First-principles data

- BaSr3Zn2 (space group P4mm): MS-B86bl DOS near E_F (about ±0.4 eV) 0.909 states/eV per atom
- ordered Zr0.25Ti0.75Se2, two-dimensional structure: HSE06 ionization potential 5.57 eV